Relaxed structures from a DFT study of interstitial Si in Ga3AlP4 (P-43m)

They can include metastable forms and reference structures, such as a clean host or a free molecule. Learned potentials proposed many of the starting structures, and made any amorphous part.

A periodic cell (Al12Ga36P48Si, charge +1, atomic moments summing to 0.4 μB), relaxed in r2SCAN with forces of up to 0.12 eV/Å left:
97
Lattice="5.4595 10.9189 5.4595 5.4595 5.4595 -10.9189 -5.4595 10.9189 -5.4595" pbc="T T T"
P 1.325 17.825 -14.979
Ga 2.704 16.39 -13.499
P 4.077 12.26 -12.264
P 4.088 23.189 -12.277
P 1.34 14.986 -12.246
P 4.115 17.769 -12.248
Al 5.456 10.905 -10.905
Ga 2.735 13.632 -10.892
Al -0.015 16.38 -10.9
Al 5.463 16.366 -10.902
Ga 2.72 19.115 -10.894
Al 5.449 21.808 -10.926
P 4.072 9.557 -9.556
P 1.358 12.274 -9.561
P -1.377 15.012 -9.565
P 4.094 15.009 -9.55
P 1.358 17.74 -9.553
P 4.092 20.469 -9.545
P 6.8 23.158 -9.535
Ga 2.723 10.926 -8.194
Ga 8.181 10.922 -8.186
Ga -0.009 13.642 -8.205
Ga 5.458 13.639 -8.19
Ga 2.728 16.374 -8.191
Ga 8.185 16.369 -8.188
Ga 5.465 19.098 -8.193
Ga 2.728 21.837 -8.188
Ga 5.457 24.562 -8.191
Ga 5.398 8.272 -8.109
P 4.084 6.816 -6.813
P 1.375 9.544 -6.838
P 6.829 9.577 -6.796
P -1.397 12.255 -6.813
P 4.092 12.279 -6.826
P 1.361 15.002 -6.847
P 6.82 15.008 -6.83
P 4.102 17.733 -6.836
P 1.363 20.467 -6.834
P 6.831 20.46 -6.83
P 4.098 23.195 -6.827
Ga 2.73 8.188 -5.454
Al 0.047 10.915 -5.471
Ga 2.726 13.648 -5.473
Ga 8.174 13.64 -5.466
Ga -2.726 13.732 -5.466
Al 0.006 16.363 -5.488
Al 5.458 16.37 -5.466
Ga 2.734 19.096 -5.486
Ga 8.185 19.095 -5.46
Al 5.474 21.83 -5.48
Al 5.452 10.931 -5.443
Al 10.848 16.345 -5.434
Si -2.953 10.67 -5.229
P 1.361 6.814 -4.115
P -1.307 9.511 -4.074
P 4.089 9.554 -4.095
P 1.367 12.29 -4.098
P 6.822 12.286 -4.09
P -1.352 15.036 -4.085
P 4.099 14.999 -4.112
P 9.528 14.99 -4.077
P 1.382 17.71 -4.135
P 6.821 17.736 -4.103
P 4.116 20.452 -4.135
Ga 2.726 16.341 -2.757
Ga -0.052 19.013 -2.819
Ga 2.739 21.837 -2.845
Ga 2.733 5.457 -2.742
Ga 0.057 8.098 -2.654
Ga 5.454 8.186 -2.732
Ga 2.729 10.919 -2.735
Ga 0.004 13.649 -2.737
Ga 5.458 13.646 -2.731
Ga 8.177 16.381 -2.728
Ga 5.468 19.107 -2.743
P 1.344 20.428 -1.469
P 1.349 4.112 -1.385
P 4.091 6.819 -1.37
P 1.366 9.561 -1.362
P 4.093 12.278 -1.371
P 1.366 15.006 -1.37
P 6.827 15.008 -1.373
P 4.122 17.692 -1.406
Ga 2.728 8.178 -0.004
Al 5.456 10.907 -0.019
Ga 2.73 13.636 -0.006
Ga 8.193 13.65 -0.016
Al 5.465 16.346 -0.003
Ga 2.72 18.934 -0.021
P 6.807 12.297 1.327
P 1.362 6.819 1.36
P 4.083 9.558 1.35
P 1.37 12.278 1.362
P 4.095 14.998 1.358
Ga 5.461 13.638 2.727
Ga 2.741 16.342 2.734
P 4.094 12.278 4.091

A periodic cell (Al12Ga36P48Si, charge +3, atomic moments summing to 0.5 μB), relaxed in r2SCAN:
97
Lattice="5.4595 10.9189 5.4595 5.4595 5.4595 -10.9189 -5.4595 10.9189 -5.4595" pbc="T T T"
Ga 0.074 13.593 -13.573
P 4.103 12.301 -12.272
P 1.371 15.03 -12.262
P 4.088 17.754 -12.285
Ga 2.742 8.352 -10.877
Al 0.001 10.941 -10.891
Ga 2.736 13.645 -10.904
Ga -2.705 13.664 -10.892
Al 0.012 16.382 -10.885
Ga 2.728 19.102 -10.911
Al 5.47 21.822 -10.9
P 4.086 15.041 -9.55
P 4.099 20.469 -9.55
P 4.121 9.61 -9.511
P 1.363 12.304 -9.541
P -1.357 15.028 -9.537
P 1.363 17.758 -9.541
Ga 5.377 13.577 -8.253
Ga 5.447 8.187 -8.186
Ga -2.713 10.973 -8.169
Ga 2.713 10.953 -8.163
Ga 0.015 13.675 -8.175
Ga 2.711 16.387 -8.179
Ga 5.458 19.115 -8.177
Ga 2.747 21.821 -8.176
Ga -0.084 8.276 -8.089
Ga 2.735 5.505 -8.024
P 4.117 6.867 -6.767
P 6.829 9.539 -6.834
P 1.374 9.574 -6.802
P -1.338 12.298 -6.817
P 4.085 12.291 -6.789
P 1.362 15.04 -6.803
P 6.796 15.017 -6.828
P 4.056 17.787 -6.825
P 1.365 20.488 -6.821
P 6.815 20.503 -6.831
P 4.085 23.212 -6.813
Al 5.459 10.898 -5.465
Ga 8.191 13.502 -5.482
Ga -2.708 13.662 -5.493
Al 8.117 16.388 -5.451
Al 0.005 5.48 -5.427
Ga -2.711 8.204 -5.398
Ga 2.723 8.221 -5.414
Si -5.35 10.934 -5.442
Al 0.006 10.933 -5.439
Ga 2.705 13.661 -5.446
Al -0.009 16.394 -5.437
Al 5.3 16.393 -5.446
Ga 2.699 19.135 -5.432
P 1.369 6.838 -4.079
P -1.344 9.563 -4.074
P 4.097 9.578 -4.073
P -4.091 12.265 -4.119
P 1.363 12.294 -4.083
P 6.818 12.263 -4.072
P -1.372 15.006 -4.093
P 4.054 15.018 -4.052
P 9.617 15.069 -4.133
P 1.344 17.778 -4.061
P 6.796 17.769 -4.075
P 4.071 20.502 -4.081
Ga 0.089 2.805 -2.786
Ga -2.71 5.483 -2.713
Ga 2.748 5.484 -2.726
Ga 0.016 8.195 -2.71
Ga 5.459 8.2 -2.722
Ga -2.708 10.892 -2.709
Ga 2.73 10.938 -2.719
Ga -0.001 13.651 -2.726
Ga 5.462 13.661 -2.727
Ga 2.697 16.405 -2.7
Ga -0.02 19.135 -2.702
P 1.379 4.125 -1.354
P 4.106 6.834 -1.357
P 1.373 9.57 -1.36
P 4.107 12.301 -1.364
P 1.358 15.017 -1.356
P -1.343 17.706 -1.383
P 6.818 15.01 -1.336
P 4.073 17.75 -1.328
P 1.362 20.522 -1.313
Al 0.012 5.486 0
Ga 2.729 8.19 -0.021
Al -0.003 10.918 -0.011
Al 5.474 10.94 -0.014
Ga 2.747 13.668 -0.014
P 4.122 9.546 1.332
P 1.356 12.322 1.345
P 1.381 6.836 1.364
P 6.84 12.287 1.36
P 4.086 15.028 1.375
P 1.371 17.746 1.367
Ga 2.734 10.906 2.583
Ga 2.72 5.438 2.717
P 4.161 12.249 4.154

A periodic cell (Al6Ga18P24Si, charge +2), relaxed in r2SCAN with forces of up to 0.11 eV/Å left:
49
Lattice="-5.4595 -5.4595 5.4595 -5.4595 5.4595 5.4595 -5.4595 0 -10.9189" pbc="T T T"
P -6.793 -1.331 -9.535
P -6.819 1.354 -6.808
P -9.548 4.089 -6.823
Ga -8.334 -2.603 -5.701
Ga -8.207 2.711 -5.468
Al -5.487 -0.008 -5.421
P -9.513 -4.071 -4.067
P -4.096 1.35 -4.09
P -9.558 1.35 -4.091
P -6.871 -1.412 -4.048
Ga -10.955 2.687 -2.752
Ga -10.936 -2.703 -2.698
Ga -8.243 0.004 -2.677
Ga -2.664 0.056 -2.732
Ga -5.449 2.708 -2.71
Ga -5.211 -2.584 -2.584
P -6.858 -4.078 -1.408
P -12.338 1.357 -1.396
P -6.832 1.356 -1.361
P -9.608 -1.341 -1.329
P -3.979 -1.227 -1.253
P -9.67 3.959 -1.244
Ga -8.244 -2.705 -0.008
Al -16.349 -0.006 -0.019
Al -10.962 0.025 0.032
Al -5.472 0.049 0.044
Ga -8.151 2.704 0.048
P -6.846 -1.362 1.334
P -12.311 -1.4 1.395
P -9.536 1.367 1.412
P -4.095 1.417 1.365
P -6.812 4.125 1.355
Si -12.476 1.559 1.582
Ga -5.482 -2.727 2.675
Ga -2.717 0.06 2.689
Ga -5.458 2.757 2.731
Ga -8.173 -0.025 2.76
Ga -13.801 -0.253 2.869
P -4.198 -1.241 3.976
P -6.778 -4.057 4.11
P -9.545 -1.38 4.086
P -6.836 1.397 4.081
Al -10.89 -0.009 5.427
Ga -8.182 -2.72 5.454
Al -5.503 0.042 5.462
Ga -8.139 2.748 5.489
P -6.82 -1.365 6.817
P -9.553 1.385 6.792
Ga -8.23 -0.029 8.154

A periodic cell (Al6Ga18P24Si), relaxed in r2SCAN:
49
Lattice="-5.4595 -5.4595 5.4595 -5.4595 5.4595 5.4595 -5.4595 0 -10.9189" pbc="T T T"
P -6.875 1.098 -6.756
Ga -8.098 2.743 -5.517
Ga -8.222 -2.72 -5.363
Al -5.407 -0.096 -5.406
P -9.405 -4.359 -4.115
P -9.491 1.424 -4.12
P -6.821 -1.37 -4.03
Si -11.517 -3.913 -3.376
Ga -10.946 -1.823 -2.787
Ga -5.459 -2.716 -2.671
Ga -2.722 -0.014 -2.733
Ga -8.081 0.13 -2.738
Ga -10.908 2.721 -2.725
P -4.092 -1.351 -1.35
P -9.425 -1.128 -1.266
P -12.302 1.422 -1.311
P -6.734 1.428 -1.348
P -9.511 4.036 -1.339
Ga -8.185 -2.75 -0.014
Al -5.44 0.005 0.013
Ga -8.145 2.711 0.035
Al -10.906 0.11 0.076
P -6.801 4.122 1.345
P -9.532 -4.11 1.357
P -12.167 -1.408 1.355
P -6.864 -1.336 1.352
P -4.074 1.319 1.408
P -9.537 1.421 1.433
Ga -5.57 -2.717 2.73
Ga -5.436 2.754 2.659
Ga -10.792 -2.7 2.764
Ga -2.862 -0.181 2.793
Ga -13.532 -0.139 2.779
Ga -8.198 0.004 2.764
P -6.817 1.455 4.014
P -6.809 -4.144 4.088
P -12.264 1.343 4.103
P -4.223 -1.451 4.191
P -9.448 -1.399 4.179
Al -5.434 0.183 5.376
Al -5.45 5.369 5.433
Al -10.877 -0.009 5.452
Ga -8.196 2.713 5.452
Ga -7.986 -2.82 5.655
P -7.005 -0.881 6.687
P -9.644 1.46 6.828
P -6.841 4.044 6.837
Ga -8.329 0.197 8.263
P -9.519 -1.397 9.507

A periodic cell (Al6Ga18P24Si), relaxed in r2SCAN with forces of up to 0.25 eV/Å left:
49
Lattice="-5.4595 -5.4595 5.4595 -5.4595 5.4595 5.4595 -5.4595 0 -10.9189" pbc="T T T"
P -6.775 1.473 -6.87
P -9.554 4.07 -6.78
P -7.603 -0.827 -5.727
Ga -8.221 -3.05 -5.546
Al -5.378 0.036 -5.52
Al -10.896 0.01 -5.43
Ga -8.172 2.717 -5.422
Al -10.935 5.412 -5.418
P -9.575 -4.159 -4.028
P -9.53 1.354 -4.037
P -4.098 1.356 -4.037
P -12.285 4.064 -4.043
Si -6.811 -1.297 -3.764
Ga -10.878 -2.635 -2.751
Ga -13.646 -0.088 -2.73
Ga -2.764 -0.034 -2.671
Ga -10.904 2.72 -2.69
Ga -5.464 2.714 -2.668
Ga -8.213 0.087 -2.522
P -12.216 1.221 -1.406
P -9.559 -1.377 -1.287
P -4.101 -1.42 -1.302
P -9.516 4.052 -1.322
P -6.808 1.422 -1.226
Ga -8.189 -2.762 0.04
Al -5.462 -0.028 0.045
Al -10.904 -0.059 0.073
Ga -8.178 2.743 0.11
P -12.282 -1.39 1.422
P -6.809 -1.419 1.405
P -9.51 1.299 1.414
P -4.113 1.38 1.369
P -6.827 4.103 1.445
Ga -5.505 -2.845 2.719
Ga -2.717 0.035 2.693
Ga -13.627 -0.047 2.787
Ga -8.148 -0.043 2.777
Ga -10.859 2.598 2.799
Ga -5.464 2.72 2.769
P -6.845 -4.144 4.139
P -9.544 -1.38 4.124
P -4.191 -1.384 4.051
P -6.811 1.358 4.128
P -12.283 1.314 4.161
Ga -8.187 -2.749 5.468
Al -10.915 -0.045 5.509
Ga -8.176 2.699 5.508
P -6.817 -1.372 6.791
P -9.537 1.312 6.853

A periodic cell (Al6Ga18P24Si, charge -2), relaxed in r2SCAN with forces of up to 0.18 eV/Å left:
49
Lattice="-5.4595 -5.4595 5.4595 -5.4595 5.4595 5.4595 -5.4595 0 -10.9189" pbc="T T T"
Ga -8.218 0.139 -8.116
P -6.962 1.487 -6.678
Ga -8.121 -2.769 -5.525
Al -5.5 0.157 -5.438
Ga -8.76 3.045 -4.884
P -6.625 -1.519 -4.196
P -9.495 -4.08 -4.113
P -9.459 0.861 -4.084
P -4.093 1.386 -3.998
Ga -10.46 3.763 -3.163
Ga -7.983 -0.32 -2.753
Ga -2.653 -0.027 -2.768
Ga -10.933 -2.84 -2.657
Ga -5.443 2.702 -2.628
Si -10.458 1.678 -2.223
P -6.819 1.246 -1.401
P -6.667 -3.986 -1.306
P -9.494 -1.481 -1.336
P -4.013 -1.353 -1.344
P -12.377 1.017 -1.282
P -9.369 4.548 -1.234
Ga -8.707 2.371 -0.513
Al -5.446 -0.025 0.014
Ga -8.161 -2.788 0.07
Al -10.896 -0.181 0.079
P -1.528 -1.116 1.286
P -6.941 4.008 1.255
P -6.784 -1.385 1.384
P -9.536 1.241 1.396
P -4.168 1.39 1.382
P -12.265 -1.424 1.493
Ga -5.403 -2.758 2.686
Ga -13.432 0.183 2.738
Ga -10.745 2.709 2.74
Ga -5.578 2.767 2.677
Ga -8.143 -0.043 2.775
P -6.8 -4.053 4.039
P -4.042 -1.419 4.035
P -9.542 -1.372 4.147
P -6.793 1.328 4.143
P -4.212 4.061 4.074
Al -5.464 -5.403 5.42
Al -5.477 -0.191 5.421
Ga -8.212 -2.8 5.452
Al -10.94 -0.051 5.519
Ga -8.159 2.711 5.503
P -6.829 -1.494 6.822
P -9.516 1.302 6.832
Ga -8.249 -0.189 8.156

A periodic cell (Al6Ga18P24Si, charge -2), relaxed in r2SCAN with forces of up to 0.18 eV/Å left:
49
Lattice="-5.4595 -5.4595 5.4595 -5.4595 5.4595 5.4595 -5.4595 0 -10.9189" pbc="T T T"
P -6.833 1.381 -6.829
Ga -8.236 -2.49 -5.645
Al -5.52 -0.008 -5.442
Ga -8.164 2.715 -5.398
Si -9.943 -3.52 -4.427
P -6.893 -1.331 -4.061
P -4.053 1.254 -4.118
P -9.578 1.361 -4.102
Ga -2.718 -0.061 -2.77
Ga -10.927 2.776 -2.817
Ga -5.55 -2.737 -2.698
Ga -8.292 -0.016 -2.659
Ga -10.922 -2.571 -2.563
Ga -5.304 2.498 -2.603
P -12.32 1.515 -1.478
P -14.984 -1.378 -1.373
P -4.133 -1.361 -1.373
P -6.861 1.303 -1.297
P -9.618 4.01 -1.271
P -6.854 -4.086 -1.249
P -9.717 -1.181 -1.148
Ga -8.291 -2.677 0.023
Al -5.478 -0.026 0.025
Ga -8.261 2.643 0.074
Al -11.381 0.154 0.245
P -13.778 0.441 1.026
P -1.328 -1.289 1.277
P -4.082 1.41 1.264
P -6.876 -1.351 1.377
P -9.68 1.341 1.43
P -6.82 4.027 1.363
P -12.111 -1.703 1.549
Ga -2.687 0.116 2.595
Ga -5.481 -2.694 2.707
Ga -8.25 0.01 2.736
Ga -5.403 2.711 2.711
Ga -13.396 -0.365 3.042
P -4.118 -1.162 3.898
P -6.854 -4.113 4
P -9.547 -1.373 4.125
P -6.846 1.388 4.064
Al -5.41 -5.379 5.388
Ga -8.12 -2.704 5.431
Al -5.477 0.024 5.43
Ga -8.186 2.765 5.44
Al -10.927 -0.001 5.502
P -6.842 -1.295 6.841
P -9.57 1.405 6.811
Ga -8.211 0.064 8.174

A periodic cell (Al6Ga18P24Si, charge -1, atomic moments summing to 0.4 μB), relaxed in r2SCAN with forces of up to 0.25 eV/Å left:
49
Lattice="-5.4595 -5.4595 5.4595 -5.4595 5.4595 5.4595 -5.4595 0 -10.9189" pbc="T T T"
Si -6.382 -1.007 -8.798
Ga -8.187 0.186 -7.908
P -9.579 -1.347 -6.792
P -9.573 4.105 -6.751
P -6.839 1.558 -6.592
Ga -8.261 -2.733 -5.42
Al -10.921 -0.013 -5.403
Al -5.479 0.02 -5.412
Ga -8.223 2.853 -5.276
P -6.89 -1.359 -4.122
P -9.632 -4.101 -4.048
P -12.302 -1.346 -4.046
P -9.542 1.339 -4.019
Ga -10.957 -2.707 -2.665
Ga -13.681 -0.013 -2.687
Ga -8.164 -0.01 -2.673
Ga -2.746 0.011 -2.688
Ga -5.469 2.727 -2.673
Ga -10.842 2.554 -2.512
P -4.243 -1.445 -1.522
P -6.864 -4.096 -1.339
P -9.564 -1.356 -1.327
P -6.788 1.355 -1.303
P -12.343 1.29 -1.247
P -9.52 4.043 -1.209
Ga -8.197 -2.729 0.016
Al -5.355 -0.021 0.005
Al -10.943 -0.042 0.072
Ga -8.128 2.715 0.107
P -2.168 -0.939 0.353
P -6.815 -1.338 1.299
P -9.563 -4.07 1.399
P -9.557 1.331 1.385
P -4.056 1.385 1.428
P -6.803 4.112 1.444
P -12.303 -1.307 1.517
Ga -11.042 2.676 2.631
Ga -5.443 -2.637 2.66
Ga -8.186 -0.064 2.711
Ga -13.735 0.006 2.827
Ga -5.43 2.747 2.761
P -6.8 -3.969 4.011
P -6.775 1.263 4.027
P -9.555 -1.364 4.133
Ga -8.339 2.497 5.174
Al -5.529 -5.404 5.384
Ga -8.17 -2.722 5.481
Al -10.943 -0.004 5.487
P -9.561 1.35 6.826

A periodic cell (Al12Ga36P48Si, charge -1, atomic moments summing to 0.4 μB), relaxed in r2SCAN:
97
Lattice="5.4595 10.9189 5.4595 5.4595 5.4595 -10.9189 -5.4595 10.9189 -5.4595" pbc="T T T"
P 1.399 17.726 -14.96
Ga 0.026 13.676 -13.643
Ga 2.71 16.545 -13.343
P 4.075 23.184 -12.289
P 4.096 12.235 -12.23
P 1.326 15.029 -12.207
P 4.101 17.918 -12.088
Ga 2.758 8.181 -10.914
Al 0.016 10.916 -10.896
Al 5.46 10.885 -10.89
Ga 2.739 13.647 -10.909
Al -0.025 16.418 -10.902
Al 5.47 16.397 -10.897
Al 5.457 21.841 -10.909
Ga 2.712 19.236 -10.794
P 4.097 15.027 -9.551
P -1.383 15.07 -9.576
P 4.099 9.546 -9.538
P 1.374 12.293 -9.55
P 6.818 12.278 -9.547
P 1.354 17.773 -9.533
P 6.835 17.759 -9.529
P 4.098 20.558 -9.47
Ga 0.006 13.731 -8.259
Ga 2.738 5.465 -8.195
Ga 0 8.189 -8.191
Ga 5.466 8.181 -8.19
Ga 2.741 10.914 -8.197
Ga 8.167 10.901 -8.174
Ga 5.457 13.648 -8.187
Ga 2.735 16.398 -8.187
Ga 5.469 19.132 -8.172
Ga 2.733 21.901 -8.126
P -1.333 12.397 -6.931
P 4.092 6.837 -6.828
P 1.395 9.541 -6.844
P 6.801 9.563 -6.8
P 4.091 12.283 -6.826
P 1.375 15.026 -6.849
P 6.833 15.017 -6.83
P 4.104 17.758 -6.825
P 1.36 20.492 -6.813
P 6.842 20.476 -6.806
P 4.13 23.236 -6.789
Al 0.011 10.963 -5.602
Ga 2.737 2.753 -5.455
Ga 2.733 8.188 -5.455
Al 5.447 10.928 -5.451
Ga -2.71 13.621 -5.452
Ga 2.719 13.64 -5.471
Ga 8.195 13.65 -5.457
Al -0.009 16.355 -5.484
Al 5.471 16.384 -5.471
Ga 2.724 19.108 -5.458
Al -5.377 10.87 -5.447
P -2.078 10.004 -5.33
P 1.38 6.792 -4.105
P 4.084 9.563 -4.085
P 1.333 12.28 -4.115
P 6.822 12.292 -4.088
P -1.373 15.017 -4.09
P 4.104 14.994 -4.147
P 9.568 15.016 -4.094
P 1.347 17.716 -4.134
P 6.83 17.746 -4.107
P 4.089 20.472 -4.091
Si -1.06 9.88 -3.449
Ga 2.723 16.318 -2.798
Ga -0.114 19.055 -2.846
Ga 0.013 2.722 -2.718
Ga 2.727 5.447 -2.714
Ga -2.716 5.454 -2.721
Ga 5.445 8.198 -2.708
Ga 2.693 10.912 -2.732
Ga -0.02 13.646 -2.713
Ga 5.452 13.655 -2.737
Ga 2.718 21.83 -2.717
Ga 0.082 8.063 -2.633
P 4.129 17.619 -1.463
P 1.199 20.388 -1.533
P 4.081 6.828 -1.353
P 4.08 12.29 -1.382
P 1.363 15.019 -1.371
P 6.832 15.013 -1.38
P 1.369 4.086 -1.345
P 1.388 9.541 -1.315
Ga 2.583 18.872 -0.295
Ga 2.722 8.193 0.015
Al 5.447 10.937 -0.005
Ga 2.728 13.652 0
Al 5.468 16.346 0.002
P 4.051 9.583 1.325
P 6.826 12.296 1.348
P 4.099 15.005 1.374
P 1.374 17.734 1.365
Ga 2.754 10.939 2.755
P 4.143 12.269 4.13

A periodic cell (Al6Ga18P24Si, charge -1, atomic moments summing to 0.4 μB), relaxed in r2SCAN with forces of up to 0.26 eV/Å left:
49
Lattice="-5.4595 -5.4595 5.4595 -5.4595 5.4595 5.4595 -5.4595 0 -10.9189" pbc="T T T"
P -6.798 1.352 -6.849
Al -5.443 -0.011 -5.477
Ga -8.122 2.747 -5.499
Ga -8.296 -2.576 -5.38
Al -10.969 0.015 -5.31
P -9.546 -4.108 -4.124
P -9.486 1.428 -4.099
P -6.828 -1.271 -4.025
Ga -10.93 -2.74 -2.768
Ga -2.727 -0.03 -2.781
Ga -10.785 2.904 -2.776
Ga -8.173 0.063 -2.675
Si -11.765 0.453 -2.351
P -9.521 -1.389 -1.375
P -4.073 -1.356 -1.367
P -6.784 1.407 -1.363
P -9.415 4.217 -1.394
P -11.803 2.069 -0.773
Ga -8.141 -2.768 -0.052
Al -10.811 0.041 0.003
Al -5.475 -0.023 -0.009
Ga -8.156 2.749 -0.02
P -9.531 -4.099 1.331
P -12.232 -1.31 1.296
P -6.829 -1.389 1.361
P -1.386 -1.344 1.372
P -4.128 1.325 1.358
P -9.45 1.364 1.402
P -6.803 4.079 1.35
Ga -10.904 -2.714 2.668
Ga -5.465 -2.727 2.731
Ga -13.547 0.071 2.674
Ga -5.505 2.666 2.737
Ga -10.872 2.755 2.694
Ga -8.146 -0.019 2.77
Ga -2.753 0.009 2.75
P -6.812 -4.164 4.024
P -9.543 -1.405 4.068
P -4.166 -1.298 4.119
P -12.201 1.378 4.051
P -4.169 4.009 4.1
P -6.827 1.33 4.153
Ga -8.23 -2.881 5.35
Al -10.91 -0.027 5.419
Al -5.468 5.442 5.443
Ga -8.193 2.716 5.467
P -6.91 -1.55 6.689
P -9.615 1.37 6.774
Ga -8.415 -0.196 8.033

A periodic cell (Al6Ga18P24Si, charge +3, atomic moments summing to 0.6 μB), relaxed in r2SCAN with forces of up to 0.13 eV/Å left:
49
Lattice="-5.4595 -5.4595 5.4595 -5.4595 5.4595 5.4595 -5.4595 0 -10.9189" pbc="T T T"
P -6.845 1.409 -6.866
Ga -8.224 -2.653 -5.643
Al -5.41 0.13 -5.54
Ga -8.178 2.787 -5.512
P -9.575 -4.078 -4.16
P -6.843 -1.22 -4.072
P -9.53 1.43 -4.101
Ga -8.191 -2.759 -2.778
Ga -11.07 -2.665 -2.815
Ga -2.689 0.044 -2.766
Si -8.187 0.188 -2.767
Ga -10.933 2.791 -2.746
P -4.035 -1.279 -1.356
P -9.5 -1.223 -1.44
P -12.279 1.41 -1.408
P -6.84 1.412 -1.428
P -9.575 4.109 -1.36
Al -10.949 0.127 0.015
Al -5.439 0.055 -0.033
Ga -8.181 2.784 -0.011
Ga -8.131 -2.659 0.111
P -9.541 -4.047 1.345
P -12.244 -1.351 1.297
P -1.355 -1.329 1.336
P -9.517 1.41 1.339
P -4.085 1.426 1.313
P -6.81 4.121 1.34
P -6.784 -1.267 1.366
Ga -10.891 -2.674 2.686
Ga -5.453 -2.688 2.694
Ga -13.638 -0.114 2.7
Ga -2.732 0.049 2.652
Ga -8.167 0.054 2.74
Ga -10.751 2.799 2.749
Ga -5.442 2.756 2.695
P -4.119 -1.269 4.025
P -6.813 -4.037 4.051
P -9.547 -1.326 4.054
P -12.243 1.391 4.086
P -6.803 1.428 4.077
Ga -8.192 -2.694 5.405
Al -5.457 0.054 5.429
Ga -8.166 2.761 5.441
Al -5.52 5.435 5.353
Al -10.848 -0.022 5.493
P -6.863 -1.279 6.752
P -9.552 1.425 6.796
Ga -8.213 0.049 8.154
P -9.546 -1.332 9.515

A periodic cell (Al6Ga18P24Si, charge +4), relaxed in HSE06:
49
Lattice="-5.4595 -5.4595 5.4595 -5.4595 5.4595 5.4595 -5.4595 0 -10.9189" pbc="T T T"
Ga -8.122 0.058 -8.04
P -9.491 -1.379 -6.805
P -6.75 1.414 -6.78
Ga -8.11 -2.74 -5.469
Al -10.847 0.004 -5.44
Al -5.408 -0.002 -5.438
Ga -8.114 2.748 -5.394
P -12.157 4.165 -4.154
P -9.503 -4.129 -4.125
P -6.794 -1.35 -4.098
P -9.491 1.362 -4.105
P -12.199 -1.339 -4.048
Ga -2.664 -0.045 -2.878
Ga -10.862 -2.745 -2.728
Ga -13.567 0.043 -2.718
Ga -8.153 -0.015 -2.723
Ga -10.751 2.652 -2.638
P -9.507 -1.381 -1.384
P -4.064 -1.357 -1.36
P -12.221 1.374 -1.36
P -6.799 1.377 -1.391
P -9.5 4.132 -1.356
P -14.946 -1.32 -1.322
Ga -8.164 -2.748 -0.033
Si -16.208 0.01 0.005
Al -10.848 -0.012 -0.013
Al -5.58 0.002 0.015
Al -2.742 0.018 -0.003
Ga -8.158 2.72 -0.027
P -9.491 1.366 1.349
P -6.737 4.074 1.297
P -9.499 -4.084 1.371
P -12.196 -1.356 1.366
P -6.834 -1.404 1.382
P -4.07 1.383 1.382
Ga -5.317 -2.638 2.636
Ga -10.978 2.632 2.625
Ga -10.872 -2.743 2.727
Ga -13.573 -0.042 2.72
Ga -8.17 -0.002 2.714
Ga -5.504 2.832 2.819
P -6.684 -4.144 4.147
P -9.5 -1.381 4.071
P -6.742 1.309 4.063
P -12.249 1.354 4.095
Al -10.846 0.009 5.414
Ga -8.118 2.607 5.405
Ga -8.121 -2.575 5.502
P -9.491 1.35 6.823

A periodic cell (Al6Ga18P24Si, charge +3, net moment 1 μB), relaxed in HSE06:
49
Lattice="-5.4595 -5.4595 5.4595 -5.4595 5.4595 5.4595 -5.4595 0 -10.9189" pbc="T T T"
Ga -8.113 0.048 -8.049
P -9.49 -1.37 -6.807
P -6.744 1.415 -6.784
Ga -8.116 -2.741 -5.472
Al -10.846 0.01 -5.446
Al -5.41 -0.01 -5.446
Ga -8.117 2.744 -5.399
P -9.51 -4.118 -4.114
P -6.781 -1.375 -4.103
P -12.204 -1.329 -4.054
P -9.48 1.356 -4.099
P -12.154 4.146 -4.138
Ga -2.677 -0.02 -2.866
Ga -10.862 -2.729 -2.727
Ga -13.577 0.035 -2.711
Ga -8.134 -0.02 -2.733
Ga -10.774 2.664 -2.669
P -9.495 -1.375 -1.382
P -4.07 -1.375 -1.374
P -12.221 1.372 -1.362
P -6.794 1.381 -1.395
P -9.503 4.106 -1.355
P -14.961 -1.324 -1.313
Ga -8.153 -2.745 -0.032
Si -16.225 0.015 0.011
Al -10.853 -0.013 -0.016
Al -5.554 0.006 0.008
Al -2.741 0.004 -0.003
Ga -8.151 2.718 -0.021
P -9.488 1.354 1.342
P -6.754 4.083 1.322
P -9.514 -4.075 1.354
P -12.207 -1.352 1.369
P -6.81 -1.402 1.371
P -4.06 1.393 1.387
Ga -10.942 2.636 2.641
Ga -10.869 -2.732 2.726
Ga -5.33 -2.657 2.666
Ga -13.588 -0.039 2.728
Ga -8.152 -0.005 2.705
Ga -5.483 2.824 2.804
P -6.692 -4.125 4.142
P -9.507 -1.352 4.07
P -6.744 1.316 4.062
P -12.248 1.353 4.086
Al -10.864 0.008 5.431
Ga -8.123 2.6 5.423
Ga -8.127 -2.575 5.489
P -9.501 1.339 6.831

A periodic cell (Al6Ga18P24Si, charge +2), relaxed in HSE06:
49
Lattice="-5.4595 -5.4595 5.4595 -5.4595 5.4595 5.4595 -5.4595 0 -10.9189" pbc="T T T"
P -6.798 1.317 -6.858
Ga -8.187 -2.574 -5.462
Ga -8.184 2.58 -5.458
Al -5.442 0.009 -5.446
P -9.551 -4.08 -4.098
P -6.796 -1.334 -4.068
P -9.572 1.313 -4.068
Ga -10.871 2.795 -2.783
Ga -10.959 -2.667 -2.687
Ga -5.446 -2.723 -2.723
Ga -8.169 0.001 -2.708
Ga -2.728 -0.017 -2.734
Ga -5.403 2.66 -2.674
P -9.516 -1.388 -1.366
P -4.097 -1.357 -1.374
P -12.276 1.385 -1.37
P -6.794 -4.065 -1.336
P -6.83 1.363 -1.348
P -9.555 4.08 -1.331
Ga -8.169 -2.73 0.031
Si -13.642 -0.012 -0.003
Al -10.799 0.009 0.002
Al -5.456 -0.006 -0.003
Al -0.113 0.004 -0.009
Ga -8.169 2.718 0.022
P -4.083 1.36 1.344
P -9.535 -4.1 1.363
P -12.275 -1.374 1.366
P -6.817 -1.354 1.366
P -1.402 -1.385 1.358
P -9.532 1.384 1.397
P -6.817 4.089 1.368
Ga -5.467 -2.722 2.715
Ga -8.185 -0.017 2.733
Ga -2.744 0 2.706
Ga -5.505 2.66 2.671
Ga -13.638 0.012 2.868
P -6.839 -4.075 4.059
P -9.557 -1.369 4.092
P -4.121 -1.334 4.064
P -6.839 1.363 4.093
P -4.094 4.083 4.09
Ga -8.203 -2.743 5.434
Al -5.476 0.008 5.443
Ga -8.207 2.729 5.424
Al -10.919 -0.019 5.458
P -6.819 -1.382 6.789
P -9.581 1.392 6.789
Ga -8.195 0.015 8.05
